Simulation summary

LaYBi(001) (space group I4/mmm) (8.9 Å film) was studied in DFT (PBEsol), where its vacuum work function equals 2.79 eV.

Within DFT (r2SCAN), neutral Ne in an interstitial position in Cd₄Hg₂S₅Se (space group P3m1) (36-atom cell, from the pure elements) is found to have an E_form of 0.60 eV.

Th₂NAsO (space group P2/m) was studied in hybrid DFT (HSE06), where its orientationally averaged effective hole mass (harmonic average) equals 0.611 m_e.

The (11-20) surface of AgCu (space group R-3m) (4.1 Å film) was studied in DFT (PBEsol), where its vacuum work function equals 4.41 eV.

Within rev-vdW-DF2, HfZrS₂Se₂ (space group Cm) (remark: doubtful: it includes the strain energy of another functional's geometry) is found to have a ΔHf of -1.57 eV per atom.

Within DFT (r2SCAN), BaHfSe₃(001) (space group Cmcm) (13.0 Å film) is found to have a theoretical bandgap energy of 1.06 eV.

Ga substituting for Ni (next to 6 Cu and 6 Ni) in Co₂NiCu₃ (space group P3m1) (25% Ga) was studied in DFT (r2SCAN), where its DOS near EF (about ±0.4 eV) equals 0.648 states/eV per atom, its DOS spin polarization near EF equals -53.42 %, its cell spin magnetic moment equals 15.65 μ_B and its largest single-site spin moment (m_max) equals 1.877 μ_B.

Within hybrid DFT (HSE06), Te substituting for As (site 1 of 2) in Al3As2Sb (space group P63mc) (1 in 16) is found to have a theoretical width of the largest electronic gap close to EF of 1.066 eV and a theoretical E_LUMO − E_HOMO of 0.000 eV.

scheelite calcium tungstate(101) (14.2 Å film) was studied in hybrid DFT (HSE06), where its CBM depth below vacuum equals 1.49 eV.

Within HSE12, a neutral K interstitial in KNaTiF6 (space group P312) (27-atom cell) is found to have a theoretical width of the largest electronic gap close to EF of 5.912 eV, a theoretical E_LUMO − E_HOMO of 0.419 eV, a cell spin magnetic moment of 1 μ_B and a largest single-site spin moment (m_max) of 0.315 μ_B.

Within MACE-MPA-0 (machine-learned potential), Fe substituting for Pt in YbPt₃ (space group Pm3̄m) (1 in 24) is found to have an energy of substitution of 0.63 eV.

LaZnAl₂Si (space group I4mm) was studied in DFT (r2SCAN), where its DOS near EF (about ±0.4 eV) equals 0.429 states/eV per atom.